Computed values

compound & symmetry & case & method & remark & result \\
\hline
near-interface V_Al, SiO$_2$ on the polar faces of Al$_{0.25}$Ga$_{0.75}$N & - & IF 1, metal-face (0001) Al$_{0.25}$Ga$_{0.75}$N against SiO$_2$, depth 5.9 Å in Al$_{0.25}$Ga$_{0.75}$N, NN: 4 N & HSE & one site in one model; the defect moves or rebonds away from this site & net spin moment, q = +4 1 μ_B; nearest N–N spacing across the vacancy for q = +4 1.27 Å; Hirshfeld spin population of the most spin-polarized atom, N, charge state +4 0.74 μ_B \\
cubic yttrium oxide & Ia-3 & nitrogen-on-oxygen substitution neighboring a germanium-on-yttrium substitution (N$_\text{O}$–Ge$_\text{Y}$), ground-state configuration in each charge state & HSE & not checked against measurements & relaxation volume of the defect with charge 0 -9.1 Å³; lowest (most negative or least positive) strain derivative of the formation energy among defect orientations, (001) biaxial tension, q = 0 52 meV/%; upper bound over defect orientations of the formation energy change per unit tensile biaxial strain in the (001) plane, defect charge 0 106 meV/%; dE_f/dε for uniaxial stress ∥ [110] (ε > 0 in tension, q = 0, min. over orientations) -6 meV/%; rate of change of the formation energy with uniaxial-stress tensile strain along [110], q = 0, highest value over orientations 47 meV/% \\
interstitial O in amorphous In-Ga-Zn oxide (In:Ga:Zn = 1:2:1) & - & charge -2, as an oxide ion, with O bonded to Ga at 1.85 Å, Ga at 1.93 Å, Zn at 1.94 Å & r²SCAN & a learned potential made the glass & wavenumber of the highest harmonic normal mode of the defect in a frozen host 622 cm-1; net atomic charge of that O from Bader analysis -1.31 e \\
gas-phase protolysis Rh(MeCp)(chd) + HBr → Rh(chd)Br + MeCpH & - & MeCpH: 1-methylcyclopentadiene, chd: 1,3-cyclohexadiene & r2SCAN-D4//ωB97X-D3(BJ) & the same calculation in ωB97M-V missed its lab check on activation energies; the saddle lies below the separated products; a lower saddle may exist & enthalpy barrier at 298 K with respect to the free reactants on the singlet potential energy surface 41.0 kJ mol⁻¹ \\